CuAl₅Se₈ [C2, No. 5]; r2SCAN; specific heat capacity at constant volume cV (T = 298 K) 0.380 J/g·K
K₄MnMo₄O₁₅ [P3̄, No. 147]; r2SCAN+U; specific heat capacity at constant volume cV (T = 298 K) 0.555 J/g·K
CoAs₂O₆ [P3̄1m, No. 162]; r2SCAN+U; specific heat capacity at constant volume cV (T = 298 K) 0.501 J/g·K
zinc-blende beryllium polonide; r2SCAN; specific heat capacity at constant volume cV (T = 298 K) 0.196 J/g·K
VP₂O₇ [Fdd2, No. 43]; r2SCAN+U; specific heat capacity at constant volume cV (T = 298 K) 0.691 J/g·K
Gd₂GeO₅ [P2₁/c, No. 14]; r2SCAN; specific heat capacity at constant volume cV (T = 298 K) 0.334 J/g·K
CsMn₄Cl₉ [I4₁/a, No. 88]; r2SCAN+U+rVV10; specific heat capacity at constant volume cV (T = 298 K) 0.493 J/g·K
diopside (calcium magnesium disilicate) [C2/c, No. 15]; r2SCAN; specific heat capacity at constant volume cV (T = 298 K) 0.760 J/g·K
BaCaMgP₂ [Cmc2₁, No. 36]; r2SCAN+rVV10; specific heat capacity at constant volume cV (T = 298 K) 0.436 J/g·K
Zn₃MnTe₄ [P4̄3m, No. 215]; r2SCAN+rVV10; specific heat capacity at constant volume cV (T = 298 K) 0.252 J/g·K
Gd3NbO7 [C2221]; r2SCAN; specific heat capacity at constant volume cV (T = 298 K) 0.326 J/g·K
alpha-sodium vanadium trioxide; r2SCAN; specific heat capacity at constant volume cV (T = 298 K) 0.769 J/g·K
TbScO3 [Pnma]; r2SCAN; specific heat capacity at constant volume cV (T = 298 K) 0.391 J/g·K
neodymium sulphate [C2/c, No. 15]; r2SCAN; specific heat capacity at constant volume cV (T = 298 K) 0.477 J/g·K
AuPClF₃ [Pnma, No. 62]; r2SCAN+rVV10; specific heat capacity at constant volume cV (T = 298 K) 0.371 J/g·K
CrVO4-type VPO4 [Cmcm]; r2SCAN+U; specific heat capacity at constant volume cV (T = 298 K) 0.651 J/g·K
thallous arsenate [P6₃, No. 173]; r2SCAN; specific heat capacity at constant volume cV (T = 298 K) 0.221 J/g·K
B₂SO₆ [Ibam, No. 72]; r2SCAN; specific heat capacity at constant volume cV (T = 298 K) 0.800 J/g·K
Ba₂WO₃F₄ [Cc, No. 9]; r2SCAN; specific heat capacity at constant volume cV (T = 298 K) 0.358 J/g·K
Sr4Se3S [R-3m]; r2SCAN+rVV10; specific heat capacity at constant volume cV (T = 298 K) 0.311 J/g·K
T′-Pr2CuO4 [I4/mmm]; r2SCAN; specific heat capacity at constant volume cV (T = 298 K) 0.357 J/g·K
barium metagermanate [P2₁2₁2₁, No. 19]; r2SCAN; specific heat capacity at constant volume cV (T = 298 K) 0.377 J/g·K
IrPSe [Pca2₁, No. 29]; r2SCAN; specific heat capacity at constant volume cV (T = 298 K) 0.215 J/g·K
Sr₂CaTe₃ [P3̄m1, No. 164]; r2SCAN+rVV10; specific heat capacity at constant volume cV (T = 298 K) 0.244 J/g·K
CdZnTe2 [I-42d]; r2SCAN+rVV10; specific heat capacity at constant volume cV (T = 298 K) 0.223 J/g·K
SrGeOSe2 [P212121]; r2SCAN; specific heat capacity at constant volume cV (T = 298 K) 0.330 J/g·K
SrSnSe₃ [Pnma, No. 62]; r2SCAN+rVV10; specific heat capacity at constant volume cV (T = 298 K) 0.272 J/g·K
BaMn₂O₄(O₂)₂ [Fddd, No. 70]; r2SCAN; specific heat capacity at constant volume cV (T = 298 K) 0.536 J/g·K
ScNbPd₂Sn₂ [Pmn2₁, No. 31]; r2SCAN; specific heat capacity at constant volume cV (T = 298 K) 0.241 J/g·K
tetragonal sodium orthophosphate; r2SCAN; specific heat capacity at constant volume cV (T = 298 K) 0.901 J/g·K
CuMg14AlO16 [Pmmm]; r2SCAN; specific heat capacity at constant volume cV (T = 298 K) 0.862 J/g·K
Sr4N2S [Cmcm]; r2SCAN; specific heat capacity at constant volume cV (T = 298 K) 0.393 J/g·K